rhombohedral BaB₂ZrO₆ (R3̄, #148), (0001) in-plane biaxial strain of -1% by PW91 (remark: doubtful) -> reciprocal of the direction-averaged inverse hole effective mass 4.746 m_0
ErSi2 (P6/mmm), -2% uniaxial strain along [0001] by PBEsol -> magnetic moment per atom 0.8 Bohr magnetons per atom
B2 MgPd by PBEsol -> bulk modulus B_0 106 GPa
hexagonal GaTaC₂ (P6₃mc, #186) by PET-OMat-S (machine-learned potential) -> formation energy from the elements 0.3 eV atom⁻¹
tetragonal PtCoAl₄ (P4/mmm, #123) by PBEsol (remark: without LO-TO splitting) -> top zone-centre optical mode 412 1/cm
In3GaO6 (R3) by PBE (remark: doubtful) -> reciprocal of the direction-averaged inverse hole effective mass 1.714 m_0
tetragonal KMgSb (P4/nmm, #129) by GW (G0W0@PBE) -> calculated energy band gap 2.2 eV
ZrPtS₄, two-dimensional structure, uniaxially strained by +1.6% along a shortest lattice vector by SCAN -> electron affinity 5.3 eV